Calculated properties

Si3C2 (Imm2)
functional: DFT (PBEsol)
heat of formation: 0.0 eV/atom

TaNi6Zn (P-6m2), Au substituting for Zn, 1 in 6
functional: HSE06 hybrid DFT
substitutional energy: 1.3 eV

In₂AgBa₂ (No. 12), (010) surface plane, 10.4 Å film
functional: r2SCAN meta-GGA
remark: doubtful: it includes the strain energy of another functional's geometry
surface energy: 0.6 J m-2

Cu₂GeO₃ (No. 9), (010) surface plane, 5.3 Å film
functional: DFT (PBEsol)
CBM depth below vacuum: 5.0 eV

Al₂PtCo₂IrTi₂ (No. 115), neutral iridium vacancy defect, 32-atom cell
functional: PBEsol+DMFT
largest lasting magnetic moment of any d shell in the paramagnetic regime: 0.876 μ_B
maximum equal-time d-shell moment: 1.567 μ_B

AgHgPS4 (Pc), neutral P-on-Hg antisite, 28-atom cell
functional: HSE06 hybrid DFT
calculated HOMO-LUMO gap: 1.119 eV
total magnetic moment per cell: 1 μ_B
highest spin magnetic moment among all atomic sites: 0.272 μ_B

Hf3Pd2NiGaAl2 (Amm2), (010) surface, 12.2 Å film
functional: mBEEF
mean density of states in a window of roughly ±0.2 eV centred on E_F: 0.588 states/eV per atom

VCl₃ (No. 162), neutral copper in an interstitial position, 24-atom cell
functional: r²SCAN+D3(BJ)
total magnetic moment per cell: 13 μ_B
highest spin magnetic moment among all atomic sites: 1.957 μ_B

beta-ZrSi (Cmcm), Pb substituting for Si, 1 in 12
functional: SevenNet-l3i5 (machine-learned potential)
substitutional energy: 2.3 eV

Ga₄In₃P₄As₃ (No. 160), neutral indium vacancy defect (next to 3 As and 1 P), 42-atom cell
functional: r2SCAN meta-GGA
avg. 1NN radial relaxation around the defect (+ outward, − inward): -0.376 angstrom
maximum host-atom displacement: 0.450 angstrom

Zn₂Pd₉Mg (No. 123), aluminum incorporated on the zinc sublattice, 1 in 8
functional: HSE06 hybrid DFT
remark: doubtful: it includes the strain energy of another functional's geometry
substitutional energy: -1.3 eV

Mg3Cd3Zn2O8 (Amm2), neutral Cd vacancy (site 1 of 2), 32-atom cell
functional: HSE06 hybrid DFT
remark: doubtful
total magnetic moment per cell: 2 μ_B